HISS run on oxygen vacancy (V_O) in amorphous indium gallium magnesium oxide with In:Ga:Mg = 1:1:1 (remark: a learned potential made the glass; leaves out levels buried in the valence band) finished: site-to-site standard deviation of the filled Kohn-Sham defect level, q = 0 = 0.51 eV